First-principles data

According to DD-r2SCANH, RbK5As2 [P3m1] has a calculated widest gap near the Fermi level of 1.011 eV and a calculated gap between filled and empty levels of 1.011 eV.